Formula & Symmetry & Case & lab value & Theory & Remark & Result \\
\hline
beta-magnesium arsenide & P-3m1, #164 & - & Mg3As2 (cubic, Ia-3): band gap 2.6 eV & DFT-PBE & - & theoretical bandgap energy 0.94 eV \\
AlGaAsSb & P3m1, #156 & -0.5% isotropic strain within the (0001) plane & - & PET-MAD-S 1.6 (machine-learned potential) & - & energy relative to the unstrained structure 0.505 meV/atom; mean in-plane stress σ_∥ (positive = tensile) -0.626 GPa \\
Rb2NaFeF6 (rubidium sodium iron fluoride) & Fm-3m, #225 & - & - & MACE-MPA-0 (machine-learned potential) & without LO-TO splitting & highest phonon wavenumber at q = 0 (without LO–TO splitting) 449 cm^-1 \\
RuCoSi2 (ruthenium cobalt silicide) & P21, #4 & - & - & rev-vdW-DF2 & doubtful: it includes the strain energy of another functional's geometry & E_f -0.54 eV/atom \\
MoTaSe3Te & P3m1, #156 & - & - & rev-vdW-DF2 & - & average DOS within approximately ±0.4 eV of the Fermi level 0.418 states/eV per atom; spin polarisation near the Fermi level -2.16 % \\
Ag2TaSbO6 & R-3 & +5.4% shear strain between [1-100] and [0001] & - & DFT-PBE & - & ⟨d_NN⟩ 2.083 angstrom; minimum distance from Sb to its nearest neighbors 1.993 angstrom; distance from antimony to the furthest atom in its first coordination sphere 2.050 angstrom \\
PdNi2 & Immm & - & - & DFT-PBE & - & theoretical bandgap energy 0.00 eV \\
Cs2RbCoF5 (cesium rubidium cobalt fluoride) & P4/mbm, #127 & - & - & PBE+U & - & magnetization M 0.33 μB/atom \\